Simulation summary

At the HISS level, a neutral In vacancy (4-fold site) in In3Ga3S8 in Imm2 (28-atom cell) shows a density of states within about 0.4 eV of the Fermi energy of 0.093 states/eV per atom.
According to PBEsol, Ni6CuAl5 in Immm has a cell length a of 3.994 Å, a lattice constant b of 5.781 Å and a c-axis lattice parameter of 12.01 Å.
At the HISS+SOC level, tin incorporated on the aluminum sublattice (6-fold site) in La3NiAl5 in P-62m, no. 189 (Sn doping level: 10%) shows a density of states within about 0.4 eV of the Fermi energy of 0.368 states/eV per atom.
At the PET-OMat-S (machine-learned potential) level, sulfur incorporated on the selenium sublattice in a sheet of chromium selenide bromide (1 of 12 replaced) shows a ΔE_sub of -0.25 eV.
At the r2SCAN+SOC level, the (11-20) surface of Sr6Pt2Au in P-31m, no. 162 (film thickness 14.8 Å) shows a work function of 2.57 eV.
At the MACE-MPA-0 (machine-learned potential) level, Y7Ir2Te2 in Imm2 shows a formation energy from the elements of -0.93 eV atom⁻¹.
According to HSE06, LaAu7Zn5 in C2, no. 5 has a density of states within about 0.4 eV of the Fermi energy of 0.317 states/eV per atom.
According to PBEsol, a (10-10) film of Sr6RhSb2 (about 8 Å thick (on the ordered crystal's own axes), with Ca for the outermost Sr) has a density of states within about 0.2 eV of the Fermi energy of 0.531 states/eV per atom.
At the LDA level, Pb substituting for In (9-fold site) in AgIn5 in I4/mcm (1 in 20) shows a density of states within about 0.4 eV of the Fermi energy of 0.429 states/eV per atom.
According to HSE06, the (110) surface of CaIrO3-type magnesium metasilicate (film thickness 5.2 Å) has an E_vac − E_CBM of 2.47 eV.
At the PBEsol level, V6Pb2O in P-3m1, no. 164 shows a formation energy from the elements of -0.32 eV atom⁻¹.
According to MACE-MPA-0 (machine-learned potential), the (0001) surface of MnPt2Ni9 in P-3m1 (12.4 Å film) has a surface energy per unit area of 1.82 J/m^2.
At the r2SCAN level, a neutral vacancy on the aluminum sublattice (site 2 of 5) in ZnGa3Al12 in P4/mmm, no. 123 (supercell size: 32 atoms) shows a mean radial displacement of the defect's first coordination shell (positive outward) of -0.061 Å and a largest displacement magnitude among host-lattice atoms of 0.096 Å.
At the r2SCAN level, a neutral Al vacancy in Ti5Al2C2N in R-3m (40-atom cell) shows a density of states within about 0.4 eV of the Fermi energy of 0.447 states/eV per atom.
At the r2SCAN+rVV10 level, TaNb2MoS8 in P1, no. 1 shows a density of states within about 0.4 eV of the Fermi energy of 0.539 states/eV per atom.
At the r2SCAN+rVV10 level, the (100) surface of Ti5As2S in Pbam, no. 55 (film thickness 10.2 Å) shows a work function of 3.81 eV.
According to r2SCAN, a neutral native scandium interstitial in Sc6Sn2N in Fm-3m, no. 225 (supercell size: 36 atoms) (remark: doubtful: the result may have an error that comes from the set-up or the analysis) has a largest displacement magnitude among host-lattice atoms of 1.722 Å.
At the r2SCAN+SOC level, Pd12Ag3Cu in P4/mmm shows a density of states within about 0.4 eV of the Fermi energy of 0.915 states/eV per atom.
According to RS-DDH, tetragonal SrZrO3 in I4/mcm has a calculated E_g of 5.69 eV.
According to r2SCAN, the (110) surface of InMnI3 in C2/m (8.5 Å film) (remark: not the ground state) has an E_vac − E_CBM of 4.01 eV.
At the PBEsol level, Mn4Fe3CoAl4 in I4mm, no. 107 shows an enthalpy of mixing ΔH_mix from the P4/nmm end members MnFeAl and MnCoAl of -10.46 meV per atom, a Poisson's ratio ν_H in the Hill approximation of 0.248, a longitudinal wave speed c_L in a polycrystal of 7.169 km s⁻¹, an aggregate shear-wave velocity V_S of 4.151 km s⁻¹ and an elastic-constant Debye temperature T_D of 609.9 K.
At the r2SCAN level, Sc3AsTe in P21/m, no. 11 shows a volume per atom of 22.7 Å^3/atom.
According to HSEsol, phosphorus incorporated on the tellurium sublattice (site 3 of 3) in Y8Sb3Te4 in C2/m, no. 12 (1 of 8 replaced) has a density of states within about 0.4 eV of the Fermi energy of 0.353 states/eV per atom.
At the r2SCAN level, strontium incorporated on the potassium sublattice in perovskite potassium iron(II) fluoride (1 of 8 replaced) shows a spin polarisation in the vicinity of the Fermi level of -99.72 %, a net μ_spin per cell of 31 Bohr magnetons and a highest spin moment of any atom of 3.476 Bohr magnetons.
At the rVV10 level, neutral antisite germanium on the ruthenium sublattice in RuCo3Ge3Si in R3, no. 146 (supercell size: 32 atoms) shows a density of states within about 0.4 eV of the Fermi energy of 0.490 states/eV per atom, a net μ_spin per cell of 0.000 Bohr magnetons and a highest spin moment of any atom of 0.001 Bohr magnetons.
According to r2SCAN, a neutral vacancy on the sulfur sublattice (site 4 of 4) in Bi5S7 in C2/m, no. 12 (supercell size: 36 atoms) has a mean radial displacement of the defect's first coordination shell (positive outward) of -0.406 Å and a largest displacement magnitude among host-lattice atoms of 1.708 Å.
According to r2SCAN+rVV10, chromium incorporated on the vanadium sublattice in Hf2VTe6 in P-1, no. 2 (1 of 4 replaced) (remark: doubtful: it includes the strain energy of another functional's geometry) has a ΔE_sub of -2.21 eV.
At the HSE06 level, a neutral vacancy on the zinc sublattice (site 3 of 3) in Sr5Zn6 in Cmmm, no. 65 (33-atom supercell, Sr-rich conditions) (remark: doubtful: it includes the strain energy of another functional's geometry) shows a formation energy of 0.35 eV.
According to HSE06, Co6Mg3AlSi2 in Immm has a calculated E_g of 0.00 eV.
At the SevenNet-l3i5 (machine-learned potential) level, TiPdP in Pnma, no. 62 (remark: without LO-TO splitting) shows a highest Γ-point phonon frequency of 313 cm^-1.
According to r2SCAN, Ir2BiAsS2 in P21 has a formation energy from the elements of -0.47 eV atom⁻¹.
According to PBEsol, chromium disilicide in Fddd, no. 70 has a frequency of the lowest Γ-point optical mode (negative values denote imaginary frequencies) of 182.7 cm^-1.